Calculated properties

Crystal  System  Functional  Voronoi atomic spin population ρ [electrons]  Atomic s spin population ρs (PAW sphere) [electrons]  p-orbital spin population in the atom's PAW sphere [electrons]
Si-I  Zn–vacancy pair (V_{Si}–Zn_{Si}), charge -1, spin 1/2, about Cs symmetry, nucleus: Si with 4 Si at 2.35 to 2.36 Å, 8.74 Å from the atom with the most spin, mean of 2 alike  HSE06 hybrid DFT  0.019  0.001  0.008